Within LDA, Ta₄WN₅ [P6̄m2] is found to have a formation energy of -1.35 eV atom⁻¹.
Within r2SCAN, Na2Li2Zn2Se3S [Cm] is found to have a formation energy of -1.18 eV atom⁻¹.
Within PBEsol, PtRuCuAl [P4₂/mmc] is found to have a formation energy of -0.39 eV atom⁻¹.
SrCdSi [P6₃/mmc] was studied in PBEsol, where its formation energy equals -0.39 eV atom⁻¹.